Calculated properties

Task: estimate the r2SCAN+rVV10 result for SiCl2 adsorbate on non-crystalline SiO2 with an areal density of 4.1 OH groups per nm² (undissociated, 0.69 molecules/nm²) (remark: this method missed its lab check; one small patch, and a learned potential made the glass; the surface is metastable, as it has a lower form; at best metastable, as a reacted form is lower in r2SCAN+rVV10).
Answer: adsorption energy (negative if bound) -1.04 eV